Formula, Symmetry, Case, Method, Result
Bi₃Te₂Se₂, C2/m, "(110) surface plane, 12.5 Å thick", r²SCAN+SOC, calculated energy gap 0.0 eV
NbOI₃ (niobium(V) oxytriiodide), C2, -, HISS, calculated maximum bandgap in the neighbourhood of the Fermi energy 1.814 eV; calculated electronic gap between occupied and empty levels 1.814 eV